When NiSi(s) formation via Ni(PF3)4(g) + 1/2 Si2H6(g) → NiSi(s) + 4 PF3(g) + 3/2 H2(g) is calculated with ωB97M(2) with measured sublimation enthalpies and rev-vdW-DF2's formation energy of the solid (remark: the same calculation in ωB97M-V missed its lab check), the heat of reaction at 298 K (ΔH) is 2.44 eV.
When the reaction Ru(CH2CHCH2)2(cod)(g) + 3 H2(g) → Ru(s) + 7 C2H4(g) (cod: 1,5-cyclooctadiene) is calculated with ωB97M-V with measured sublimation enthalpies (remark: this method missed its lab check), the heat of reaction at 298 K (ΔH) is 1.08 eV.
When the reaction 2 Ni(PF3)4(g) + 1/2 Si2Cl6(g) + 3/2 H2(g) → Ni2Si(s) + 8 PF3(g) + 3 HCl(g) is calculated with ωB97M-V with measured sublimation enthalpies and rev-vdW-DF2's formation energy of the solid (remark: this method missed its lab check), the heat of reaction at 298 K (ΔH) is 2.58 eV.
We ran ωB97M(2) with measured sublimation enthalpies and rev-vdW-DF2's formation energy of the solid on the reaction Al(CH3CH(CH2)CH3)3(g) + Ti(N(CH3)2)3Cp(g) → TiAl(s) + 5 CH3C(CH2)CH3(g) + 3 HCN(g) + 7/2 H2(g) (remark: the same calculation in ωB97M-V missed its lab check) and found that its heat of reaction at 298 K (ΔH) is 6.51 eV.
When the reaction Cu(hfac)(vtms)(g) + 3 Al(CH3CH(CH2)CH3)3(g) → CuAl2(s) + Al(CH3CH(CH2)CH3)2(hfac)(g) + vtms(g) + 7/2 CH3CH(CH3)CH3(g) + 7/2 CH3C(CH2)CH3(g) (hfac: hexafluoroacetylacetonate, vtms: vinyltrimethylsilane, SiC5H12) is calculated with ωB97M-V with measured sublimation enthalpies and rev-vdW-DF2's formation energy of the solid (remark: this method missed its lab check), the heat of reaction at 298 K (ΔH) is -2.19 eV.
We ran ωB97M(2) with measured sublimation enthalpies and rev-vdW-DF2's formation energy of the solid on the reaction 6 AlH3(N(CH3)3)(g) + Ru(CO)4(g) → RuAl6(s) + 6 N(CH3)3(g) + 4 CO(g) + 9 H2(g) (remark: the same calculation in ωB97M-V missed its lab check) and found that its heat of reaction at 298 K (ΔH) is -0.30 eV.
We ran ωB97M(2) with measured sublimation enthalpies on the reaction Ir(EtCp)(cod)(g) + 2 chd(g) → Ir(s) + cyclo[C(CHCH3)CHCHCHCH](g) + 10/3 C6H6(g) + 9/2 H2(g) (chd: 1,3-cyclohexadiene, cod: 1,5-cyclooctadiene) (remark: the same calculation in ωB97M-V missed its lab check) and found that its heat of reaction at 298 K (ΔH) is 1.88 eV.
We ran ωB97M-V with measured sublimation enthalpies and rev-vdW-DF2's formation energy of the solid on the reaction 7 Al(CH3)3(g) + TiI4(g) → Al3Ti(s) + 4 AlI(g) + 21 CH3(g) (remark: this method missed its lab check) and found that its heat of reaction at 298 K (ΔH) is 40.46 eV.
We ran ωB97M-V with measured sublimation enthalpies on the reaction Rh(cod)Cp(g) + 1/2 CH3CH(CH3)OH(g) → Rh(s) + cod(g) + CpH(g) + 1/2 CH3C(CH3)O(g) (cod: 1,5-cyclooctadiene) (remark: this method missed its lab check) and found that its heat of reaction at 298 K (ΔH) is 0.10 eV.
When the reaction 5 Al(C2H5)3(g) + TaBr5(g) → Ta(s) + 5 Al(C2H5)2Br(g) + 5/2 C2H4(g) + 5/2 C2H6(g) is calculated with ωB97M-V with measured sublimation enthalpies (remark: this method missed its lab check), the heat of reaction at 298 K (ΔH) is -2.71 eV.
When the reaction Co(iPr-amd)2(g) + 2 SiH4(g) → CoSi2(s) + 2 CH3CCH(g) + 4 CH3CN(g) + C2H4(g) + 9 H2(g) (iPr-amd: N,N'-diisopropylacetamidinate) is calculated with ωB97M-V with measured sublimation enthalpies and rev-vdW-DF2's formation energy of the solid (remark: this method missed its lab check), the heat of reaction at 298 K (ΔH) is 7.49 eV.
We ran ωB97M(2) with measured sublimation enthalpies on the reaction Mo(CH2CHCH2)4(g) + 2 chd(g) → Mo(s) + 2 C6H6(g) + 4 CH3CHCH2(g) (chd: 1,3-cyclohexadiene) (remark: the same calculation in ωB97M-V missed its lab check) and found that its heat of reaction at 298 K (ΔH) is -2.77 eV.